First-principles data

[optB86b-vdW on r2SCAN geometries] WSi2 [I4/mmm], Re on W's site, rich limits set by the pure elements or spontaneous vacancies, ignoring other compounds (remark: not checked against measurements; may not be converged with the cell's size): dissolution energy of Re from bulk Re (W-rich) = 0.12 eV, dissolution energy of Re from bulk Re (Si-rich) = -0.81 eV
[r2SCAN+rVV10] a free-standing (111) film of 6 cation layers cut from monoclinic (P21/c) ZrO2, bare, doped with 1 Si for Zr per 49 Å² cell, dopants in the outermost cation layer (remark: not checked against measurements): dissolution energy of SiO2 (α-cristobalite) with formation of monoclinic ZrO₂ = 0.409 eV per Si, ΔE_vac(doped) − ΔE_vac(undoped) with ΔE_vac taken as dopant-side face minus far face = 0.33 eV
[r2SCAN molecular dynamics] antimony telluride (Sb₂Te₃), PKA on the Te sublattice, tetradymite structure, bonded to 3 Sb, 140-atom cell at 0 K, at r2SCAN+rVV10's lattice, kicked about 3° off the line of one of its bonds, away from that neighbour, 86° from pointing at a bonded neighbour, 122° from the c axis, on a line that passes 1.2 Å from the Te atom 3.7 Å ahead (remark: not checked against measurements; from the kinematics of one head-on collision with a free atom): kinematic threshold energy E_th of incident H ions for any lasting lattice damage = 366 eV, kinematic threshold energy E_th of incident He ions for any lasting lattice damage = 96.6 eV, kinematic threshold energy E_th of incident B ions for any lasting lattice damage = 39.6 eV, kinematic threshold energy E_th of incident F ions for any lasting lattice damage = 25.3 eV, kinematic threshold energy E_th of incident Ar ions for any lasting lattice damage = 15.7 eV, kinematic threshold energy E_th of incident As ions for any lasting lattice damage = 12.2 eV
[HSE06 hybrid DFT] diamond-cubic Ge [Fd-3m], Sn on Ge's site next to interstitial H, at the measured lattice, charge -1, C3v symmetry, local vibrational mode: the highest of 2, mainly a stretch of Ge-H (remark: the cell may be too small): harmonic vibrational frequency (64-site supercell, single k-point) = 1452 cm-1
[HSE06 on r2SCAN geometries] amorphous indium gallium zinc oxide with an atomic ratio of In:Ga:Zn = 1:2:1, O atom (bonded to 1 In, 1 Ga and 1 Zn; 2.86 Å from the defect) at interstitial H (charge -1; as H on metal; nearest metals Ga at 1.7 Å, In at 2.1 Å, Zn at 3.5 Å, Ga at 3.6 Å and Ga at 3.8 Å) (remark: such values missed their lab check; a learned potential made the glass; usually not the lowest form at this charge; includes a lasting rearrangement of the glass): C_Q(¹⁷O) = 5.64 MHz
[r2SCAN meta-GGA] Sc- and Mo-codoped o-ZrO₂ (Pca2₁), Sc at 12.5% and Mo at 6.25% of the cation sublattice, stress-free, one quasi-random Zr26Sc4Mo2O64 cell, uniform polarization reversal with the polar and spacer layers swapping roles (remark: not checked against measurements): ΔE between final and initial polarization states, E_final − E_initial, with dopants kept on their original sites = -2.3 meV per formula unit, half the switched polarization along c = 44.8 μC cm⁻²
[r2SCAN+rVV10//rev-vdW-DF2] scission of surface-bound CCO into surface-bound CO and a carbon adatom on Ir(100) (remark: the same calculation in rev-vdW-DF2 missed its lab check): intrinsic activation energy of the surface step, from the adsorbed reactant = 0.61 eV
[RPBE on r2SCAN geometries] iridium monosilicide (IrSi) [Pnma], Ag diffusing interstitially, axes b < a < c (remark: not checked against measurements): E_m along [010] = 1.52 eV, 3D migration barrier = 2.18 eV, highest saddle-point energy along the Ag diffusion path relative to bulk Ag = 4.24 eV, relative energy of the true interstitial configuration, referenced to the most stable configuration with the atom on a host site = 1.25 eV, E_m for the direct interstitial mechanism, solute never residing on a host site = 2.01 eV
[r2SCAN+rVV10] RP Sr₄Zr₃O₁₀, (001) film at -2% biaxial strain, space group P21/c, the ideal Ruddlesden-Popper cell's axes a ≤ b (remark: this method missed its lab check; the Ruddlesden-Popper cell can't hold tilts that may lower it; r2SCAN+rVV10 missed a lab check of how strain shifts anatase's soft mode): soft-mode frequency along the a axis = 96 cm-1, soft-mode frequency (E ∥ b) = 96 cm-1, soft-mode frequency along the c axis = 178 cm-1, relative weight of the soft mode in the phonon part of the permittivity (E ∥ a) = 0.11, Δε_soft/ε_ion along b = 0.11, fractional soft-mode contribution to ε_ion along c = 0.14
[r2SCAN meta-GGA] amorphous In-Zn-O with In:Zn = 5:1, O atom (neighbours In at 2.13 Å (which has 6 O), In at 2.24 Å (5 O), In at 2.25 Å (5 O), In at 2.31 Å (5 O); 2.89 Å from the defect) at an O vacancy holding two H (charge 0; as two H on metals; the missing O was bonded to 3 In; nearest metals In at 2.0 Å, In at 2.1 Å, In at 2.2 Å, In at 3.3 Å and Zn at 3.3 Å) (remark: such values missed their lab check; a learned potential made the glass): C_Q(¹⁷O) = -2.59 MHz, EFG tensor asymmetry = 0.51
[ωB97M(2) with measured sublimation enthalpies] reaction 1/2 [NiCl2]2(g) + 1/3 B2H6(g) → Ni(s) + 2/3 BCl3(g) + H2(g) (remark: the same calculation in ωB97M-V missed its lab check): change in enthalpy on reaction, ΔH, at 298 K = -1.31 eV
[PBEsol on HSE06 geometries] HZO (HfZrO₄) [Pc], W_Hf-V_Hf associate, polar orthorhombic phase, Hf and Zr in alternate (001) planes, charge -3, spin 1/2, about C1 symmetry, nucleus: Zr with 7 O at 1.94 to 2.46 Å, 3.87 Å from the atom with the most spin (remark: not checked against measurements): quadrupolar coupling constant of ⁹¹Zr = -27.2 MHz
[DFT (PBEsol)] perovskite LaLuO3, (111) film at 0% biaxial strain, space group Pnma, pseudocubic axes a ≤ b ≤ c, single domain at 0 K and fixed strain (remark: not checked against measurements): out-of-plane dielectric constant between fields of ±1 MV/cm = 32.2, out-of-plane induced polarization at 1 MV/cm = 2.77 μC cm⁻², out-of-plane energy storage density at 1 MV/cm = 1.38 J/cm³
[ωB97M-V/SMD//B3LYP-D4] attack of HF(aq) that breaks the Si–N bond of Si(OH)₃-NH₂ (a cluster representing silicon nitride), 6 further explicit waters, etchant at 1 mol/L, associative path (remark: this method missed its lab check; ωB97M-V's Si-N barriers are far below those from measured etch rates): Δ‡G at 25 °C (greatest increase from the reactants or any preceding local minimum) = 29.6 kJ mol⁻¹, per-bond log10 TST rate (rate in s⁻¹) for 1 M etchant at T = 25 °C = 7.6, per-bond log_10(k_TST/L mol⁻¹ s⁻¹) at 25 °C in the dilute limit = 9.7
[ωB97M-V//ωB97X-D3(BJ)] oxidative addition of SiH₂Cl₂ to Ru(cod)(CO)₂ in the gas phase, giving RuH(SiHCl₂)(cod)(CO)₂, cod: 1,5-cyclooctadiene (remark: this method missed its lab check on activation energies): enthalpy of the singlet transition state relative to the separated reactants at 298 K = -15.3 kJ mol⁻¹
[TASK on r2SCAN+rVV10 geometries] 2H-phase WSe₂ (P63/mmc) with 4.17% Os-for-W substitution (dopant concentration 6.7×10²⁰ cm⁻³), bulk layered crystal, periodic array of neutral dopants, at the undoped r2SCAN+rVV10 lattice, site symmetry mm2, no spin-orbit coupling (remark: not checked against measurements): ΔE on doping of the lowest split VBM level = -0.088 eV, spectral weight carried by the lowest component of the split valence band maximum = 87 %, shift of the second-lowest VBM sublevel (doped − undoped) = 0.351 eV, spectral weight w of the second-lowest-lying state split from the VB edge = 9 %
[RPBE//r2SCAN+rVV10] Nb(110) slab, initially bare, with S surface coverage of 19.6 atoms per square nanometre, removal of one surface atom as NbS(g), 0.92 nm² cell (remark: not checked against measurements; a rebuilt layer, which a real surface needn't reach; an upper bound): lowest removal energy found among the sites, with any ligands supplied by the surface = 3.20 eV
[ωB97M-V/C-PCM//B3LYP-D4] the aqueous cleavage of the In-P bond of In(OH)2(H2O)-PH2 (a cluster model of InP) by acid hydrolysis with H3O⁺, 1 further explicit water, etchant at 1 mol/L, hydrolysis (remark: this method missed its lab check; the metal has fewer neighbors than in many solids, so may react far more easily than its film; the metal may hold too few waters; with so few waters the barrier may be far off; ωB97M-V's barriers on metals are below measured ones): Δ‡G at 25 °C (greatest increase from the reactants or any preceding local minimum) = 116.9 kJ mol⁻¹, per-bond log10 TST rate (rate in s⁻¹) for 1 M etchant at T = 25 °C = -7.7
[r2SCAN-D4/SMD//B3LYP-D4] aqueous etch step in which the Si-O bond of the Al-silicate cluster SiF₃-OAl(OH)₂(H₂O) is acid-hydrolyzed with H₃O⁺, 3 further explicit waters, etchant at 1 mol/L, associative path (remark: this method missed its lab check; includes the metal's uptake of water; the metal may hold too few waters; forms with a further bridge, which can be much lower, were left out): Gibbs free energy change from the separated reactants to the product complex at 25 °C = -5.8 kJ mol⁻¹
[rev-vdW-DF2//r2SCAN+rVV10] (001) surface of monoclinic ZrO₂, hydroxylated with 7.5 bridging OH per nm², reaction O-TiCl3* + H2O → O-TiCl2(OH)* + HCl (co-reactant's ligand exchange; following O-H* + TiCl4 → O-TiCl3* + HCl; the grafted Ti is bonded to two O and one OH of the surface), 1.07 nm² cell (remark: not checked against measurements): E_ads before reaction (negative = bound) = -1.14 eV, E_rxn (non-interacting reactants to non-interacting products) = 0.36 eV, ΔE_rxn (separated reactants → separated products, best site found) = -0.03 eV, reaction energy from isolated reactants to adsorbed products (before desorption) = -0.21 eV, energy of desorption of the volatile reaction product = 0.58 eV
[HSE06-D3(BJ)//r2SCAN+rVV10 with a CCSD(T) cluster correction] SiO₂(101) (α-cristobalite, 4.9 single silanols/nm²), reaction O-SiMe(NMe2)2* + H2O → O-SiMe(NMe2)(OH)* + HNMe2 (co-reactant's ligand exchange; following O-H* + SiMe(NMe2)3 → O-SiMe(NMe2)2* + HNMe2; the grafted Si is bonded to one O of the surface), 1.63 nm² cell (remark: not checked against measurements; the by-product is still bonded): reaction energy from isolated reactants to adsorbed products (before desorption) = 0.20 eV
[DFT (PBEsol)] amorphous InGaZnO₄ surface model (OH coverage = 6.9 nm⁻²), band of the O-H stretch of weakly hydrogen-bonded OH bonded to In and Zn (one mode per cell) at the reacting site after the step O-H* + O-SiH2(NEt2)* → (O)2SiH2* + HNEt2 (earlier: SiH2(NEt2)2 binds at O-H and loses NEt2 as HNEt2), 1.2 nm² cell (remark: not checked against measurements; one small patch, and a learned potential made the glass; the product may have lower forms): surface-normal component of the infrared intensity per cell = 6.6 km/mol
[HSE06 hybrid DFT] 4H-silicon carbide, Be_Si-Sc_Si associate, in its lowest form at each charge (remark: its two charges lie on unlike sites or axes; not checked against measurements): ε(-1/-2) − E_VBM at ΔV/V = -1.5% (hydrostatic) = 1.371 eV, ε(-1/-2) − E_VBM at ΔV/V = +1.5% (hydrostatic) = 1.184 eV, ε(-1/-2) − E_VBM at -2% biaxial (001) strain = 1.765 eV, Fermi level above E_V at which the stable charge state changes between -1 and -2, for the lowest-energy defect orientation at -1% strain under uniaxial stress along [100] = 1.498 eV, Fermi level above E_V at which the stable charge state changes between -1 and -2, for the lowest-energy defect orientation at +1% strain under uniaxial stress along [100] = 1.270 eV
[rev-vdW-DF2] step ZrI₂* + H* -> ZrI* + HI* over Al-terminated D0₂₃ ZrAl₃(110) (remark: this method puts whole depositions too far uphill): energy of reaction with all species adsorbed separately = 1.98 eV
[r2SCAN meta-GGA] amorphous indium gallium zinc oxide with an atomic ratio of In:Ga:Zn = 10:1:1, In atom (bonded to 6 O at 2.07 to 2.30 Å), defect-free, quenched sample 6 (remark: such values missed their lab check, which had only other elements; a learned potential made the glass): ¹¹⁵In quadrupolar coupling constant C_Q = -224 MHz, EFG tensor asymmetry = 0.75
[r2SCAN+rVV10//rev-vdW-DF2] the reaction H2O* + F* → HF* + OH* on Al/Cu-terminated θ-CuAl2(101) (remark: the same calculation in rev-vdW-DF2 missed its lab check; a lower minimum lies just before the saddle): reaction barrier referenced to the separately adsorbed reactants = 0.76 eV
[BEEF-vdW on rev-vdW-DF2 geometries] adsorbate-free wurtzite-structure ZnO(101̄0), ordered monolayer of the phosphonic acid C2H7O3P (R-PO(OH)2 → RPO3H* + H*, R = ethyl, H* on a surface anion), 3.98 molecules per nm², 2 per cell (remark: not checked against measurements; a proton has passed between the heads, so the equation gives their average form): SAM formation energy per molecule vs the unfunctionalized surface and gas-phase precursor (negative if exothermic) = -2.63 eV
[RPBE//r2SCAN+rVV10] otherwise clean GaAs(111)B-2×2, reaction C2H5* → H* + C2H4(g) (β-hydride elimination; the group's β H atom goes to a surface As atom that is bonded to its site) at two atoms of one trimer (As-C2H5 and bare As), 1.66 nm² cell (remark: not checked against measurements; other bonds change too; the surface rearranged as it relaxed): overall reaction energy, products separated = 0.78 eV, energy of reaction to the adsorbed products (desorption not included) = 0.90 eV, desorption energy of the volatile product = -0.13 eV
[LAK on r2SCAN geometries] amorphous indium gallium zinc oxide with an atomic ratio of In:Ga:Zn = 3:2:1, Ga atom (bonded to 5 O; 3.60 Å from the defect) at an O vacancy holding two H (charge 0; as two H on metals; the missing O was bonded to 2 In and 1 Ga; nearest metals Ga at 2.0 Å, In at 2.0 Å, In at 2.2 Å, Ga at 3.2 Å and Ga at 3.4 Å) (remark: such values missed their lab check; a learned potential made the glass): C_Q (e²qQ/h) of ⁷¹Ga = 17.7 MHz
[DFT (PBEsol)] Sc/H co-substituted polar orthorhombic Hf₀.₅Zr₀.₅O₂, Sc at 6.25% of the cation sublattice and H at 3.12% of the anion sublattice, stress-free, one quasi-random Hf15Zr15Sc2O62H2 cell, uniform polarization reversal with oxygen crossing the cation planes, through Pbcm (remark: the same calculation in r2SCAN+rVV10 missed its lab check; real films switch at far lower fields): forward intrinsic coercive field (maximum-slope estimate from the switching path) = 15.4 MV/cm, intrinsic coercive field for backward switching, from the steepest slope of the energy path = 15.3 MV/cm
[LAK ΔSCF on r2SCAN geometries] amorphous In-Zn-O with In:Zn = 1:2, In atom (with a share of the trapped electrons; neighbours O at 2.11, 2.15, 2.26 and 2.31 Å; nearest metal In at 2.86 Å; 4.88 Å from the defect) at interstitial H (charge -1; as a hydroxyl; nearest metals Zn at 2.2 Å, Zn at 2.2 Å, Zn at 2.6 Å, In at 2.7 Å and In at 2.9 Å) (remark: not checked against measurements; a learned potential made the glass; it may ionize in a larger cell; metals trap two of the electrons, and in HSE06 such forms are almost never as stable as charge +1; without the cell's charged background, about 0.2 eV higher per unit of positive charge): In 3d XPS binding energy shift vs. the mean over In atoms in the defect-free film = -0.65 eV
[r2SCAN meta-GGA] amorphous In-Zn-O with In:Zn = 2:1, In atom (bonded to 5 O; 3.69 Å from the defect) at an O vacancy holding two H (charge 0; as two H on metals; the missing O was bonded to 4 In; nearest metals In at 1.9 Å, In at 2.1 Å, In at 2.4 Å, In at 2.6 Å and In at 3.4 Å) (remark: not checked against measurements; a learned potential made the glass; with the core hole its sign may differ): initial-state indium 1s core-electron binding energy minus its mean value in the film without defects = -0.12 eV, initial-state chemical shift of the In 1s XPS binding energy from the same atom's defect-free value = 0.05 eV